Calculations on Ti3SiC4 (space group P-6m2) with r²SCAN+rVV10 yield an average volume per atom of 11.4 Å3/atom. Calculations on Ti3Rh (space group Cmcm) with GGA-PBEsol yield a lowest zone-centre optic mode frequency (negative when imaginary) of 136.3 cm-1. Calculations on strontium aluminum tantalate (space group P4/mmm, No. 123) (P4/mmm (form 1) before relaxation) with HSE yield a length of lattice vector a of 5.486 Å, a unit-cell edge length c of 3.961 Å, a density of 6.676 g/cm3, an average nearest-neighbor distance of 2.103 Å and a shortest interatomic distance involving Al of 1.925 Å. With TASK, we obtain for Si2HCl5 (space group P21/c, No. 14) (at 1.5 GPa) (remark: doubtful) an effective mass of electrons of 2.26 m_0. With PET-MAD-S 1.6 (machine-learned potential), we obtain for AgCuAl2S4 (space group I-42m, No. 121) a lowest zone-centre optic mode frequency (negative when imaginary) of 69.58 cm-1. With r²SCAN, we obtain for SrTiNiAs2 (space group I-4m2, No. 119) an average volume per atom of 20.3 Å3/atom. With PET-OMAD-S (machine-learned potential), we obtain for Rb2SrCdP2 (space group P-4m2) a Voigt–Reuss–Hill shear modulus of 13.08 GPa, a Young's modulus (Voigt–Reuss–Hill average) of 33.46 GPa, an elastic tensor component C11 of 44.64 GPa, an elastic tensor component C12 of 19.50 GPa, an elastic tensor component C13 of 15.02 GPa and an elastic tensor component C33 of 39.90 GPa. With GGA-PBEsol, we obtain for Ag2HfS2Se (space group C2/m, No. 12) a density of 6.850 g/cm3, an average nearest-neighbor distance of 2.469 Å, a length of lattice vector a of 19.16 Å, a length of lattice vector b of 3.825 Å, a unit-cell edge length c of 7.110 Å and a β angle of the conventional unit cell of 90.50 degrees.